orthorhombic YInTe₃ [#40] by r2SCAN shifted to the HSE06 gap with spin–orbit coupling => refractive index at long wavelengths 2.80, electronic permittivity 7.86, refractive index at 589 nm 3.36, birefringence at long wavelengths 0.226, birefringence at 589 nm 0.490, onset of direct absorption at 1 per μm 1.65 eV
monoclinic PbIn₂Br₄ [#12] by r2SCAN+rVV10 shifted to the HSE06 gap => refractive index at long wavelengths 2.49, electronic permittivity 6.21, refractive index at 589 nm 2.73, birefringence at long wavelengths 0.330, birefringence at 589 nm 0.402, onset of direct absorption at 1 per μm 1.47 eV
triclinic Tl₂UTe₂Br₂ [#2] by r2SCAN+rVV10 shifted to the HSE06 gap => refractive index at long wavelengths 2.70, electronic permittivity 7.31, refractive index at 589 nm 3.16, birefringence at long wavelengths 0.393, birefringence at 589 nm 0.865, onset of direct absorption at 1 per μm 1.54 eV
Hg2(CN2)Cl2 [P21/c] by r2SCAN shifted to the HSE06 gap => refractive index at long wavelengths 2.03, electronic permittivity 4.13, refractive index at 589 nm 2.10, birefringence at long wavelengths 0.244, birefringence at 589 nm 0.273, Abbe number 20
trigonal LaCrSnO₆ [#163] by r2SCAN+U shifted to the HSE06 gap => refractive index at long wavelengths 2.33, electronic permittivity 5.43, refractive index at 589 nm 3.23, birefringence at long wavelengths 0.038, birefringence at 589 nm 0.267, onset of direct absorption at 1 per μm 2.08 eV
monoclinic Ti₅TaO₁₂ [#12] by r2SCAN+U shifted to the HSE06 gap => refractive index at long wavelengths 2.61, electronic permittivity 6.81, birefringence at long wavelengths 0.619, birefringence at 589 nm 1.079, onset of direct absorption at 1 per μm 1.01 eV, calculated onset above band gap 0.31 eV
orthorhombic Cs₂NaInP₂ [#72] by r2SCAN+rVV10 shifted to the HSE06 gap => refractive index at long wavelengths 2.55, electronic permittivity 6.52, refractive index at 589 nm 2.93, birefringence at long wavelengths 0.139, birefringence at 589 nm 0.271, onset of direct absorption at 1 per μm 2.25 eV
monoclinic Sr₃La₃Zn₂RuO₁₂ [#8] by r2SCAN shifted to the HSE06 gap => refractive index at long wavelengths 2.14, electronic permittivity 4.60, refractive index at 589 nm 2.26, birefringence at long wavelengths 0.034, birefringence at 589 nm 0.069, onset of direct absorption at 1 per μm 2.33 eV
trigonal CsRbSeS [#156] by r2SCAN+rVV10 shifted to the HSE06 gap => refractive index at long wavelengths 1.86, electronic permittivity 3.46, refractive index at 589 nm 1.93, birefringence at long wavelengths 0.244, birefringence at 589 nm 0.283, onset of direct absorption at 1 per μm 2.71 eV
orthorhombic Rb₂NpF₆ [#63] by r2SCAN shifted to the HSE06 gap => refractive index at long wavelengths 1.51, electronic permittivity 2.29, refractive index at 589 nm 1.52, birefringence at long wavelengths 0.030, birefringence at 589 nm 0.032, Abbe number 74
monoclinic HfCl₄ (hafnium tetrachloride) [#15] by r2SCAN+rVV10 shifted to the HSE06 gap => refractive index at long wavelengths 1.87, electronic permittivity 3.50, refractive index at 589 nm 1.91, birefringence at long wavelengths 0.077, birefringence at 589 nm 0.087, Abbe number 30
RbWSbO6 [Ima2] by r2SCAN shifted to the HSE06 gap => refractive index at long wavelengths 1.94, electronic permittivity 3.77, refractive index at 589 nm 1.99, birefringence at long wavelengths 0.031, birefringence at 589 nm 0.041, Abbe number 25
triclinic Fe₅V(PO₄)₆ [#1] by r2SCAN+U shifted to the HSE06 gap => refractive index at long wavelengths 1.92, electronic permittivity 3.70, refractive index at 589 nm 2.03, birefringence at long wavelengths 0.034, birefringence at 589 nm 0.069, onset of direct absorption at 1 per μm 1.39 eV
trigonal Cs₂WF₆ [#164] by r2SCAN+U shifted to the HSE06 gap => refractive index at long wavelengths 1.59, electronic permittivity 2.52, refractive index at 589 nm 1.61, birefringence at long wavelengths 0.023, birefringence at 589 nm 0.032, onset of direct absorption at 1 per μm 5.97 eV
orthorhombic C₁₂H₈Br₂FeN₄ [#58] by r2SCAN+rVV10 shifted to the HSE06 gap => refractive index at long wavelengths 1.83, electronic permittivity 3.34, refractive index at 589 nm 1.92, birefringence at long wavelengths 0.360, birefringence at 589 nm 0.471, onset of direct absorption at 1 per μm 2.64 eV
tetragonal Zr₂TiO₆ [#136] by r2SCAN shifted to the HSE06 gap => refractive index at long wavelengths 2.18, electronic permittivity 4.73, refractive index at 589 nm 2.24, birefringence at long wavelengths 0.118, birefringence at 589 nm 0.123, Abbe number 26